r²SCAN predicts that ZrPd4Au3 [I4/mmm] has a plasma frequency of 3.52 eV, a rms Fermi velocity of 4.15 ×10⁵ m/s, a resistivity times mean free path of 18.6 ×10⁻¹⁶ Ω m², a lowest plasma frequency of 3.31 eV, a highest plasma frequency of 3.61 eV and a resistivity times mean free path along best axis of 15.9 ×10⁻¹⁶ Ω m². r2SCAN+rVV10 shifted to the HSE06 gap gives C6H26N4O10S2 [P-1] an onset of direct absorption at 1 per μm of 8.00 eV, a computed onset above band gap of 0.54 eV, an onset of direct absorption at 10 per μm of 9.22 eV, a direct absorption at 589 nm of 0.00 per μm and an efficiency of an ideal solar cell 0.5 μm thick by direct absorption of 0.0 %. r²SCAN gives YMgPt6 [P4/mmm] a colour CIELAB (L*) of 80, a colour CIELAB (a*) of -4, a colour CIELAB (b*) of -8 and a colour CIELAB (C*) of 9. r²SCAN predicts that Sc6Au2ON [Fm-3m] has an interband ε2 (3 eV) of 4.6 and an interband ε2 (5 eV) of 9.3. r²SCAN gives LaZn11 [I4_1/amd] a volume of 15.7 Å³/atom. r2SCAN+rVV10 shifted to the HSE06 gap gives Te2I2Br2 [P1] a refractive index at 589 nm (at 30° from c) of 3.36, a refractive index at 589 nm (at 29° from b) of 3.75 and a refractive index at 589 nm (at 59° from a) of 5.59. r²SCAN predicts that La2PtCuAu [P2_1/m] has an interband ε2 (3 eV) of 11 and an interband ε2 (5 eV) of 7.6. r²SCAN gives SrAuSn4 [Cmcm] a mean Bader basin volume (Sr) of 20.5 Å³, a mean Bader basin volume (Au) of 26.1 Å³ and a mean Bader basin volume (Sn) of 29.9 Å³. r2SCAN+U+rVV10 gives Cs2CoI4 [Pnma] a magnetic moment of 0.00 μB/atom. r2SCAN+rVV10 gives CsKBeBr4 [P2_1/m] a hole mass (along b) of 0.86 m_e, a hole mass (along a) of 4.3 m_e and a hole mass (normal to the ab plane) of 16 m_e. r²SCAN gives Mg3Au2Zn7 [R-3m] a resistivity times mean free path along worst axis of 21.4 ×10⁻¹⁶ Ω m². r²SCAN predicts that Ba2RhNbO6 [Fm-3m] has an elastic constant (C11) of 332 GPa, an elastic constant (C12) of 98.5 GPa and an elastic constant (C44) of 88.5 GPa.